Simulation summary

1. As vacancy close to the interface between Al<sub>2</sub>O<sub>3</sub> and the cation-terminated (001) surface of In<sub>0.5</sub>Ga<sub>0.5</sub>As, in In<sub>0.5</sub>Ga<sub>0.5</sub>As, 4.8 Å from Al<sub>2</sub>O<sub>3</sub>/In<sub>0.5</sub>Ga<sub>0.5</sub>As interface 2, lower cation-terminated In<sub>0.5</sub>Ga<sub>0.5</sub>As(001) face, site coordinated by 2 Ga and 2 In: r²SCAN (remark: one site in one model; one charge is only metastable; the defect moves or rebonds away from this site; includes a wider rearrangement of the stack; not converged with the cell's size; the same calculation in HSE06 missed its lab check) transition level above valence band of In0.5Ga0.5As (-2/-3) 0.78 eV